DFT results

formula & symmetry & system & method & remark & result \\
\hline
Tl$_{3}$SbAs$_{2}$Te$_{6}$ & C2/m, No. 12 & - & r2SCAN & - & formation enthalpy -0.17 eV per atom \\
GaPdY$_{2}$ & P2$_{1}$/m, No. 11 & - & r2SCAN & - & average DOS within approximately ±0.4 eV of the Fermi level 0.614 states/eV per atom \\
Sn$_{9}$La$_{2}$Mg & P4/mmm, No. 123 & - & r2SCAN & - & a-axis lattice constant 4.775 Å; lattice parameter c 14.18 Å \\
OsSr$_{2}$H$_{6}$ & Fm$\bar{3}$m, No. 225 & neutral osmium interstitial (Os$_{\mathrm{i}}$), supercell of 72 atoms & MGGAC & - & net spin magnetic moment per cell 1.992 μ_B; largest atomic spin magnetic moment 1.144 μ_B \\
Al$_{8}$Pt$_{5}$Ru$_{3}$ & Pm$\bar{3}$m, No. 221 & - & PBEsol & - & formation enthalpy -0.90 eV per atom \\
LaYBiTe & R3m & - & r2SCAN & - & average DOS within approximately ±0.4 eV of the Fermi level 0.465 states/eV per atom \\
FeCuTi4Si4 & Cm & - & r2SCAN & - & theoretical density 5.006 g/cm3; ⟨d$_{NN}$⟩ 2.383 Å; a-axis lattice constant 9.487 Å; length of lattice vector b 3.739 Å; lattice parameter c 8.961 Å; β angle of the conventional unit cell 118.0 deg \\
Al$_{6}$Cu$_{2}$Ni$_{3}$Co & Amm2, No. 38 & neutral copper on the nickel site (CuNi) (site 1 of 3), relative to the pure elements, supercell of 24 atoms & LDA & doubtful: it includes the strain energy of another functional's geometry & ΔE$_{f}$ 0.75 eV \\
Ga$_{2}$CoIr & P4/mmm, No. 123 & - & r²SCAN+rVV10 & - & calculated band gap 0.00 eV \\
SnCdS$_{2}$ & P6$_{3}$mc, No. 186 & (11$\bar{2}$0)-oriented surface, d$_{slab}$ = 6.0 Å & HISS & - & calculated band gap 2.73 eV \\
Pt$_{5}$Se$_{8}$Te$_{2}$ & P$\bar{3}$m1, No. 164 & neutral platinum vacancy (VPt) (site 2 of 3), relative to the pure elements, supercell of 45 atoms & TM & doubtful: it includes the strain energy of another functional's geometry & ΔE$_{f}$ 1.70 eV \\
pentamagnesium digallide & C2/c, No. 15 & gallium-site cadmium (CdGa), 1 out of 8 & PBEsol+D3(BJ) & - & average DOS within approximately ±0.4 eV of the Fermi level 0.346 states/eV per atom \\
CdI2 & - & Ag substituting for Cd in a sheet, 1 in 16 & HISS & - & IP 6.85 eV \\
Ba2Ir3O8 & C2/m & - & MACE-MPA-0 (machine-learned potential) & - & atomic volume 15.6 Å³/atom \\
Ni$_{6}$HfSi$_{4}$ & P$\bar{6}$m2, No. 187 & neutral nickel vacancy (VNi) (11-fold site), relative to the pure elements, supercell of 33 atoms & HSE06 & doubtful: it includes the strain energy of another functional's geometry & ΔE$_{f}$ 1.91 eV \\
In$_{3}$AuBa & Fmm2, No. 42 & - & rMS-RPBEl & - & average DOS within approximately ±0.4 eV of the Fermi level 0.421 states/eV per atom \\